Calculated properties

Within r²SCAN, cubic HfMo$_2$ (#227) is found to have a shear modulus of elasticity of 71 GPa and a modulus of elasticity of 191 GPa.
Within r²SCAN+rVV10, tetragonal AgAuF$_4$ (silver tetrafluoroaurate) (#140) is found to have a shear modulus of elasticity of 16 GPa and a modulus of elasticity of 45 GPa.
Within r²SCAN+U, orthorhombic MnCrIr$_2$O$_5$F$_3$ (#31) is found to have a shear modulus of elasticity of 71 GPa and a modulus of elasticity of 189 GPa.
Within PBE, orthorhombic CoAsS (cobalt arsenide sulfide) (#31) is found to have a shear modulus of elasticity of 97 GPa and a modulus of elasticity of 235 GPa.
Within r²SCAN, rhombohedral CdCN$_2$ (cadmium carbodiimide) (#166) is found to have a shear modulus of elasticity of 24 GPa and a modulus of elasticity of 66 GPa.
Within r²SCAN, hexagonal LiScTl (#187) is found to have a shear modulus of elasticity of 42.3 GPa and a modulus of elasticity of 101 GPa.
orthorhombic La$_3$Ir$_4$Si$_3$ (#63) was studied in PBE, where its shear modulus of elasticity equals 38.5 GPa and its modulus of elasticity equals 105 GPa.
Within r²SCAN+rVV10, tetragonal LaBi$_2$O$_4$Cl (#123) is found to have a shear modulus of elasticity of 35 GPa and a modulus of elasticity of 91 GPa.
Within r²SCAN, hexagonal Ta$_2$NiBe$_3$ (#194) is found to have a shear modulus of elasticity of 126 GPa and a modulus of elasticity of 309 GPa.
Within r²SCAN, NbNi2 (Immm) is found to have a shear modulus of elasticity of 54 GPa and a modulus of elasticity of 150 GPa.
tetragonal MgTi$_4$Pd$_3$ (#123) was studied in r²SCAN, where its shear modulus of elasticity equals 41 GPa and its modulus of elasticity equals 109 GPa.
Within r²SCAN+rVV10, monoclinic Ba$_3$Sn$_2$O$_5$(OH)$_4$ (#12) is found to have a shear modulus of elasticity of 60 GPa and a modulus of elasticity of 151 GPa.
BaNiO2 (#63) was studied in r²SCAN+rVV10, where its shear modulus of elasticity equals 35 GPa and its modulus of elasticity equals 93 GPa.
Within r²SCAN+rVV10, MgTlBi (Pnma) is found to have a shear modulus of elasticity of 15 GPa and a modulus of elasticity of 39.3 GPa.
CuSi2P3 (Cmc21) (no spin) was studied in r²SCAN, where its shear modulus of elasticity equals 65 GPa and its modulus of elasticity equals 161 GPa.
Within PBE, B2 ErMg is found to have a shear modulus of elasticity of 20 GPa and a modulus of elasticity of 52 GPa.